Computed values

RbGdS$_{2}$ (R-3m) | r²SCAN+rVV10 | mean Bader charge on rubidium atoms 0.80 e | mean Bader charge on gadolinium atoms 1.94 e | mean Bader charge on sulfur atoms -1.37 e